First-principles data

With DFT (r2SCAN), we obtain for the (100) face of cubic V3Re in Fm-3m, cubic a surface formation energy of 3.23 J/m2.

Calculations on the (130) face of orthorhombic Mg2ZnO3 in Immm, orthorhombic with DFT (r2SCAN) yield a surface formation energy of 1.00 J/m2.

Calculations on the (211) face of cubic Li3YMg4 in Im-3m, cubic with DFT (r2SCAN) yield a surface formation energy of 0.62 J/m2.

With r2SCAN+rVV10, we obtain for the (110) face of orthorhombic RbAuS in Cmcm, orthorhombic a surface formation energy of 0.31 J/m2.

With DFT (r2SCAN), we obtain for the (105) face of tetragonal MnCo5Ga4 in P4/mmm, tetragonal a surface formation energy of 1.80 J/m2.

Calculations on the (211) face of cubic Nb6RhPd in Pm-3, cubic with DFT (r2SCAN) yield a surface formation energy of 2.52 J/m2.

Calculations on the (100) surface of SrNiSn3 in I4mm (no spin) with DFT (r2SCAN) yield a surface formation energy of 0.63 J/m2.

With DFT (r2SCAN), we obtain for the (01-15) face of rhombohedral Mn12Ge5 in R32, rhombohedral a surface formation energy of 1.36 J/m2.

With r2SCAN+rVV10, we obtain for the (111) face of cubic Fe2TiSi in Fm-3m, cubic (ISPIN = 1) (remark: may be polar) a surface formation energy of 3.84 J/m2.

Calculations on the (110) surface of Ba2La2MgZr3O12 in P1 with DFT (r2SCAN) yield a surface formation energy of 1.16 J/m2.

With DFT (r2SCAN), we obtain for the (001) face of orthorhombic Ti6ON2 in Pnnm, orthorhombic a surface formation energy of 2.57 J/m2.

Calculations on the (152) surface of V5C2 in C2/m with DFT (r2SCAN) yield a surface formation energy of 3.09 J/m2.

Calculations on the (011) face of orthorhombic Pd4SnSb3 in Imm2, orthorhombic with DFT (r2SCAN) yield a surface formation energy of 0.89 J/m2.

With r2SCAN+rVV10, we obtain for the (11-20) surface of wurtzite MgSe in P63mc a surface formation energy of 0.60 J/m2.

With r2SCAN+rVV10, we obtain for the (100) face of tetragonal Li4CdIn3 in P-4m2, tetragonal a surface formation energy of 0.85 J/m2.

Calculations on the (20-21) face of hexagonal UIr3B2 in P6/mmm, hexagonal with DFT (r2SCAN) yield a surface formation energy of 2.00 J/m2.